Computed values

Q: What does a sum over the Fermi surface (r²SCAN on LDA's structure, without spin-orbit coupling) give for orthorhombic BrCaTe2 [Cmcm]?
A: The spin polarization of the current (negative for minority spin) is 0.0 %.

Task: estimate the r²SCAN+rVV10 result for Nb4C2PBr2 [R3m].
Answer: spin polarization of the current (negative for minority spin) 0.0 %, rms Fermi velocity 5.33 10⁵ m/s, minimum plasma energy ħω_p over all directions 0.94 eV, ρ_0λ 19.5 10⁻¹⁶ Ω m², product of bulk resistivity and mean free path along the most favourable axis 13.4 10⁻¹⁶ Ω m² and highest ρλ among the transport axes 205.9 10⁻¹⁶ Ω m²

Task: estimate the DFT-r2SCAN result for tetragonal In3Rh [P4_2/mnm].
Answer: spin polarization of the current (negative for minority spin) 0.0 %, minimum plasma energy ħω_p over all directions 2.44 eV, highest Drude plasma frequency along any direction 2.92 eV, ρ_0λ 41.1 10⁻¹⁶ Ω m², product of bulk resistivity and mean free path along the most favourable axis 32.6 10⁻¹⁶ Ω m² and highest ρλ among the transport axes 47.4 10⁻¹⁶ Ω m²

Task: estimate the DFT-r2SCAN result for tetragonal Ca5Sn3 [I4/mcm].
Answer: spin polarization of the current (negative for minority spin) 0.0 %, minimum plasma energy ħω_p over all directions 0.92 eV, highest Drude plasma frequency along any direction 0.95 eV, ρ_0λ 144.8 10⁻¹⁶ Ω m², product of bulk resistivity and mean free path along the most favourable axis 120.7 10⁻¹⁶ Ω m² and highest ρλ among the transport axes 160.9 10⁻¹⁶ Ω m²

Task: estimate the DFT-r2SCAN result for monoclinic B3Ir4Lu3Ni2 [C2].
Answer: spin polarization of the current (negative for minority spin) 0.0 %, minimum plasma energy ħω_p over all directions 1.79 eV, highest Drude plasma frequency along any direction 2.70 eV, ρ_0λ 28.1 10⁻¹⁶ Ω m², product of bulk resistivity and mean free path along the most favourable axis 19.1 10⁻¹⁶ Ω m² and highest ρλ among the transport axes 39.3 10⁻¹⁶ Ω m²

Task: estimate the DFT-PBEsol result for Sc3Zr [P63/mmc].
Answer: spin polarization of the current (negative for minority spin) 0.0 % and maximum-to-median ratio of the three principal plasma frequencies 1.7

Task: estimate the DFT-r2SCAN result for PbSiP [P-3m1].
Answer: spin polarization of the current (negative for minority spin) 0.0 %, minimum plasma energy ħω_p over all directions 1.48 eV, highest Drude plasma frequency along any direction 5.17 eV, ρ_0λ 26.8 10⁻¹⁶ Ω m², product of bulk resistivity and mean free path along the most favourable axis 19.5 10⁻¹⁶ Ω m² and highest ρλ among the transport axes 108.0 10⁻¹⁶ Ω m²

Q: What does DFT-r2SCAN give for tetragonal SeTa2 [P4/nmm]?
A: The spin polarization of the current (negative for minority spin) is 0.0 %, the minimum plasma energy ħω_p over all directions is 2.24 eV, the highest Drude plasma frequency along any direction is 3.00 eV, the ρ_0λ is 21.1 10⁻¹⁶ Ω m², the product of bulk resistivity and mean free path along the most favourable axis is 18.6 10⁻¹⁶ Ω m² and the highest ρλ among the transport axes is 29.4 10⁻¹⁶ Ω m².

Q: What does r²SCAN+rVV10 give for orthorhombic Lu3Ni3Pb2 [Cmcm]?
A: The spin polarization of the current (negative for minority spin) is 0.0 %, the rms Fermi velocity is 4.72 10⁵ m/s, the ρ_0λ is 16.4 10⁻¹⁶ Ω m², the product of bulk resistivity and mean free path along the most favourable axis is 10.5 10⁻¹⁶ Ω m² and the highest Drude plasma frequency along any direction is 5.39 eV.

Task: estimate the r²SCAN+rVV10 result for tetragonal LaPtSi [I4_1md].
Answer: spin polarization of the current (negative for minority spin) 0.0 %

Q: What does r²SCAN+rVV10 give for monoclinic Ac2B2La4N7 [C2/m]?
A: The spin polarization of the current (negative for minority spin) is 0.0 %, the rms Fermi velocity is 4.10 10⁵ m/s, the minimum plasma energy ħω_p over all directions is 0.50 eV, the ρ_0λ is 105.3 10⁻¹⁶ Ω m², the product of bulk resistivity and mean free path along the most favourable axis is 42.8 10⁻¹⁶ Ω m² and the highest ρλ among the transport axes is 675.7 10⁻¹⁶ Ω m².

Task: estimate the r²SCAN+rVV10 result for Ca7Zn4Ga4 [Imm2].
Answer: spin polarization of the current (negative for minority spin) 0.0 %, rms Fermi velocity 4.84 10⁵ m/s, minimum plasma energy ħω_p over all directions 1.12 eV, ρ_0λ 19.5 10⁻¹⁶ Ω m², product of bulk resistivity and mean free path along the most favourable axis 11.9 10⁻¹⁶ Ω m² and highest ρλ among the transport axes 137.4 10⁻¹⁶ Ω m²

Q: What does r²SCAN+rVV10 give for hexagonal As3BaMo3 [P6_3/m]?
A: The spin polarization of the current (negative for minority spin) is 0.0 %, the rms Fermi velocity is 2.15 10⁵ m/s, the minimum plasma energy ħω_p over all directions is 1.42 eV, the ρ_0λ is 33.7 10⁻¹⁶ Ω m², the product of bulk resistivity and mean free path along the most favourable axis is 19.8 10⁻¹⁶ Ω m² and the highest ρλ among the transport axes is 51.9 10⁻¹⁶ Ω m².

Q: What does DFT-r2SCAN give for tetragonal Si3Tc5 [I4/mcm]?
A: The spin polarization of the current (negative for minority spin) is 0.0 %, the minimum plasma energy ħω_p over all directions is 2.47 eV, the highest Drude plasma frequency along any direction is 3.67 eV, the ρ_0λ is 14.5 10⁻¹⁶ Ω m², the product of bulk resistivity and mean free path along the most favourable axis is 10.3 10⁻¹⁶ Ω m² and the highest ρλ among the transport axes is 18.4 10⁻¹⁶ Ω m².

Q: What does DFT-r2SCAN give for orthorhombic GaMoTi2 [Cmcm]?
A: The spin polarization of the current (negative for minority spin) is 0.0 %.

Q: What does r²SCAN+rVV10 give for ScTaCN [P4/nmm]?
A: The spin polarization of the current (negative for minority spin) is 0.0 %, the rms Fermi velocity is 8.12 10⁵ m/s, the minimum plasma energy ħω_p over all directions is 1.15 eV, the ρ_0λ is 17.2 10⁻¹⁶ Ω m², the product of bulk resistivity and mean free path along the most favourable axis is 11.8 10⁻¹⁶ Ω m² and the highest ρλ among the transport axes is 218.1 10⁻¹⁶ Ω m².

Task: estimate the r²SCAN+rVV10 result for 6R-tantalum(IV) sulfide.
Answer: spin polarization of the current (negative for minority spin) 0.0 %, rms Fermi velocity 4.14 10⁵ m/s, minimum plasma energy ħω_p over all directions 0.53 eV, ρ_0λ 17.8 10⁻¹⁶ Ω m², product of bulk resistivity and mean free path along the most favourable axis 12.0 10⁻¹⁶ Ω m² and highest ρλ among the transport axes 691.0 10⁻¹⁶ Ω m²

Q: What does DFT-r2SCAN give for hexagonal Bi2NiZr6 [P-62m]?
A: The spin polarization of the current (negative for minority spin) is 0.0 %, the minimum plasma energy ħω_p over all directions is 1.66 eV, the highest Drude plasma frequency along any direction is 4.71 eV, the ρ_0λ is 18.2 10⁻¹⁶ Ω m², the product of bulk resistivity and mean free path along the most favourable axis is 7.7 10⁻¹⁶ Ω m² and the highest ρλ among the transport axes is 56.9 10⁻¹⁶ Ω m².

Task: estimate the r²SCAN+rVV10 result for orthorhombic H4LaPt [Immm].
Answer: spin polarization of the current (negative for minority spin) 0.0 %, rms Fermi velocity 3.99 10⁵ m/s, minimum plasma energy ħω_p over all directions 2.44 eV, ρ_0λ 19.6 10⁻¹⁶ Ω m², product of bulk resistivity and mean free path along the most favourable axis 13.6 10⁻¹⁶ Ω m² and highest ρλ among the transport axes 30.4 10⁻¹⁶ Ω m²

Task: estimate the r²SCAN+rVV10 result for YTl3O [P4/nmm].
Answer: spin polarization of the current (negative for minority spin) 0.0 %, rms Fermi velocity 7.35 10⁵ m/s, minimum plasma energy ħω_p over all directions 1.39 eV, ρ_0λ 19.1 10⁻¹⁶ Ω m², product of bulk resistivity and mean free path along the most favourable axis 13.3 10⁻¹⁶ Ω m² and highest ρλ among the transport axes 161.4 10⁻¹⁶ Ω m²

Task: estimate the DFT-r2SCAN result for CaNi2P2 [I4/mmm].
Answer: spin polarization of the current (negative for minority spin) 0.0 %

Q: What does DFT-r2SCAN give for AgIr2S4 [Fd-3m]?
A: The spin polarization of the current (negative for minority spin) is 0.0 %.

Task: estimate the r²SCAN+rVV10 result for hexagonal CsRuSb3Zr3 [P6_3/m].
Answer: spin polarization of the current (negative for minority spin) 25 %, rms Fermi velocity 4.35 10⁵ m/s, minimum plasma energy ħω_p over all directions 0.34 eV, ρ_0λ 47.5 10⁻¹⁶ Ω m², product of bulk resistivity and mean free path along the most favourable axis 16.2 10⁻¹⁶ Ω m² and maximum plasma frequency 3.73 eV

Task: estimate the DFT-PBE result for orthorhombic calcium acetylide [Immm].
Answer: spin polarization of the current (negative for minority spin) 0.0 % and maximum-to-median ratio of the three principal plasma frequencies 1.5

Task: estimate the DFT-r2SCAN result for cubic Cd3Rh4Sn [Im-3m].
Answer: spin polarization of the current (negative for minority spin) 0.0 %

Task: estimate the DFT-r2SCAN result for CsRuPt3P2 [I4/mmm].
Answer: spin polarization of the current (negative for minority spin) 0.0 %, minimum plasma energy ħω_p over all directions 0.63 eV, highest Drude plasma frequency along any direction 3.68 eV, ρ_0λ 22.3 10⁻¹⁶ Ω m², product of bulk resistivity and mean free path along the most favourable axis 15.2 10⁻¹⁶ Ω m² and highest ρλ among the transport axes 293.1 10⁻¹⁶ Ω m²

Task: estimate the DFT-r2SCAN result for MoMnRh2 [P4/mmm].
Answer: spin polarization of the current (negative for minority spin) 0.0 %, minimum plasma energy ħω_p over all directions 5.34 eV, highest Drude plasma frequency along any direction 5.80 eV, ρ_0λ 7.9 10⁻¹⁶ Ω m², product of bulk resistivity and mean free path along the most favourable axis 7.8 10⁻¹⁶ Ω m² and highest ρλ among the transport axes 8.2 10⁻¹⁶ Ω m²

Q: What does DFT-PBE give for ZrCoAl [Cmcm]?
A: The spin polarization of the current (negative for minority spin) is 0.0 %.

Q: What does DFT-r2SCAN give for hexagonal HgNaZn4 [P-6m2]?
A: The spin polarization of the current (negative for minority spin) is 0.0 %, the minimum plasma energy ħω_p over all directions is 5.53 eV, the highest Drude plasma frequency along any direction is 7.39 eV, the ρ_0λ is 14.1 10⁻¹⁶ Ω m², the product of bulk resistivity and mean free path along the most favourable axis is 11.1 10⁻¹⁶ Ω m² and the highest ρλ among the transport axes is 16.3 10⁻¹⁶ Ω m².

Task: estimate the r²SCAN+rVV10 result for monoclinic Ac3Au4Ba [Pm].
Answer: spin polarization of the current (negative for minority spin) 0.0 %, rms Fermi velocity 3.50 10⁵ m/s, minimum plasma energy ħω_p over all directions 2.86 eV, ρ_0λ 20.9 10⁻¹⁶ Ω m², product of bulk resistivity and mean free path along the most favourable axis 19.7 10⁻¹⁶ Ω m² and highest ρλ among the transport axes 22.9 10⁻¹⁶ Ω m²

Q: What does r²SCAN+rVV10 give for CsIn3Bi [P4/nmm]?
A: The spin polarization of the current (negative for minority spin) is 0.0 %, the rms Fermi velocity is 4.67 10⁵ m/s, the minimum plasma energy ħω_p over all directions is 0.78 eV, the ρ_0λ is 27.4 10⁻¹⁶ Ω m², the product of bulk resistivity and mean free path along the most favourable axis is 18.7 10⁻¹⁶ Ω m² and the highest ρλ among the transport axes is 372.3 10⁻¹⁶ Ω m².

Q: What does r²SCAN+rVV10 give for LiBa3N [P63/mmc]?
A: The spin polarization of the current (negative for minority spin) is 12 %, the rms Fermi velocity is 4.16 10⁵ m/s, the minimum plasma energy ħω_p over all directions is 2.35 eV, the ρ_0λ is 31.7 10⁻¹⁶ Ω m², the product of bulk resistivity and mean free path along the most favourable axis is 29.6 10⁻¹⁶ Ω m² and the highest ρλ among the transport axes is 36.9 10⁻¹⁶ Ω m².